First-principles data

Q: What does DFT-r2SCAN give for Ir-193 Moessbauer spectrometry of Rh4IrAl5 (space group P4/mmm, No. 123)?
A: The quadrupole splitting ΔEQ of Ir is -0.17 mm/s, the Vzz(Ir) is -1.08 ×10²¹ V/m² and the EFG asymmetry parameter η at the Ir site is 0.00.

Task: estimate the r²SCAN + SOC result for VFe2Ir (space group P4/mmm, No. 123).
Answer: mL(V) with spins along the c direction -0.050 μ_B, mL(Fe) with spins along the c direction 0.074 μ_B, mL(Ir) with spins along the c direction 0.078 μ_B, mL(V) with spins along the a direction -0.032 μ_B, mL(Fe) with spins along the a direction 0.082 μ_B and mL(Ir) with spins along the a direction 0.064 μ_B